At the DFT (r2SCAN) level, TlInS (Cmcm) (-2.4% biaxial strain in the (001) plane, other dimensions held) shows an electronic density of states near the Fermi level (within about 0.2 eV) of 0.186 states/eV per atom, a strain-induced change in total energy of 8.317 meV/atom and a mean in-plane stress σ_∥ (positive = tensile) of -2.033 GPa.
At the hybrid DFT (HSE06) level, Al4CuIr2Pt (P4mm) shows an electronic density of states near the Fermi level (within about 0.2 eV) of 0.211 states/eV per atom.
According to SCAN, SnLaAl (I4/mmm) (remark: doubtful: the average over energy may be far from the value at the Fermi level itself, and can even change the other way) has an electronic density of states near the Fermi level (within about 0.2 eV) of 0.606 states/eV per atom.
At the DFT (LDA) level, Hf2LiGa (Fm-3m) shows an electronic density of states near the Fermi level (within about 0.2 eV) of 0.458 states/eV per atom and a mean carrier speed at the Fermi energy of 3.494 10⁵ m/s.
According to HISS, Fe4Co5 (I4/mmm) (remark: doubtful: the cell isn't fully relaxed) has an electronic density of states near the Fermi level (within about 0.2 eV) of 0.292 states/eV per atom, a near-E_F spin polarization of -25.70 % and a maximum local spin moment of 3.305 Bohr magnetons.
At the GAM level, NiIrLa (P-6m2) (remark: doubtful: the average over energy may be far from the value at the Fermi level itself, and can even change the other way) shows an electronic density of states near the Fermi level (within about 0.2 eV) of 0.534 states/eV per atom.
According to optB88-vdW, NiWSi2 (Cm) has an electronic density of states near the Fermi level (within about 0.2 eV) of 0.444 states/eV per atom and a mean carrier speed at the Fermi energy of 3.671 10⁵ m/s.
At the HSEsol level, TaVP2 (P-3m1) (lattice fixed to that of VWP2) shows an electronic density of states near the Fermi level (within about 0.2 eV) of 0.312 states/eV per atom.
At the DFT-PBEsol level, Pd3Hf5 (P4/mmm) shows an electronic density of states near the Fermi level (within about 0.2 eV) of 0.798 states/eV per atom, a modulus of rigidity (Hill average) of 50.99 GPa, an E_Hill of 137.1 GPa, an elastic modulus C11 of 204.9 GPa, an elastic modulus C12 of 102.3 GPa and an elastic modulus C13 of 131.7 GPa.
At the r2SCAN+SOC level, TaSi2 (tantalum disilicide) (P4/nmm) shows an electronic density of states near the Fermi level (within about 0.2 eV) of 0.290 states/eV per atom.
According to DFT-PBEsol, Ga3PdSr (I4mm) (lattice fixed to that of SrPdAl3) has an electronic density of states near the Fermi level (within about 0.2 eV) of 0.433 states/eV per atom, a direction-averaged Drude plasma frequency of 5.718 eV, an intraband plasma frequency ω_p (E ∥ ab) of 5.959 eV, a ħω_p,c of 5.201 eV, a (ρλ)_avg over directions of 11.96 10⁻¹⁶ Ω m² and a ρλ perpendicular to the c-axis of 10.76 10⁻¹⁶ Ω m².
According to HISS, Ta2CrMn (P4/mmm) has an electronic density of states near the Fermi level (within about 0.2 eV) of 0.467 states/eV per atom and a mean carrier speed at the Fermi energy of 5.262 10⁵ m/s.
At the DFT (LDA) level, orthorhombic OsB2 (Pmmn) (at 3 GPa) shows an electronic density of states near the Fermi level (within about 0.2 eV) of 0.206 states/eV per atom.
According to DFT (LDA), Ga4PBiSb2 (R3m) has an electronic density of states near the Fermi level (within about 0.2 eV) of 0.082 states/eV per atom.
At the hybrid DFT (HSE06) level, Au2RhRu (I-4m2) shows an electronic density of states near the Fermi level (within about 0.2 eV) of 0.760 states/eV per atom and a mean carrier speed at the Fermi energy of 3.275 10⁵ m/s.
According to DFT (LDA), Ti2InC (P63/mmc) (-2.25% uniaxial strain along [0001], other dimensions held) has an electronic density of states near the Fermi level (within about 0.2 eV) of 0.304 states/eV per atom, a strain-induced change in total energy of 6.886 meV/atom and a uniaxial stress (tension positive) of -6.737 GPa.
According to DFT-PBEsol, WSi (P4/nmm) (+2% [100] uniaxial strain) has an electronic density of states near the Fermi level (within about 0.2 eV) of 0.256 states/eV per atom, a mean carrier speed at the Fermi energy of 4.631 10⁵ m/s, a strain-induced change in total energy of 4.954 meV/atom and a uniaxial stress (tension positive) of 5.582 GPa.
According to DFT (LDA), Rh2LaSrN2 (P-4m2) has an electronic density of states near the Fermi level (within about 0.2 eV) of 0.354 states/eV per atom.
According to DFT (r2SCAN), AlCuLu (P63/mmc) has an electronic density of states near the Fermi level (within about 0.2 eV) of 0.496 states/eV per atom, a direction-averaged Drude plasma frequency of 5.706 eV, an intraband plasma frequency ω_p (E ∥ ab) of 4.746 eV, a ħω_p,c of 7.256 eV, a (ρλ)_avg over directions of 10.86 10⁻¹⁶ Ω m² and a ρλ perpendicular to the c-axis of 15.28 10⁻¹⁶ Ω m².
At the SCAN level, AgY2Cd (Fm-3m) shows an electronic density of states near the Fermi level (within about 0.2 eV) of 0.689 states/eV per atom and a mean carrier speed at the Fermi energy of 4.822 10⁵ m/s.
According to DFT-PBEsol, CoMnSrP2 (I-4m2) (lattice fixed to that of SrMnIrP2) has an electronic density of states near the Fermi level (within about 0.2 eV) of 0.482 states/eV per atom.
At the mBEEF level, Hf2VAu (P4/mmm) (on the lattice of Ti2VAu) shows an electronic density of states near the Fermi level (within about 0.2 eV) of 0.880 states/eV per atom and a mean carrier speed at the Fermi energy of 3.899 10⁵ m/s.
According to LDA (VWN), AuSrGe (P-6m2) has an electronic density of states near the Fermi level (within about 0.2 eV) of 0.456 states/eV per atom and a mean carrier speed at the Fermi energy of 6.021 10⁵ m/s.
According to WC, CoFeWSi (F-43m) (lattice fixed to that of NbFeCoSi) has an electronic density of states near the Fermi level (within about 0.2 eV) of 0.980 states/eV per atom, a mean carrier speed at the Fermi energy of 2.412 10⁵ m/s, a near-E_F spin polarization of -14.32 % and a maximum local spin moment of 1.264 Bohr magnetons.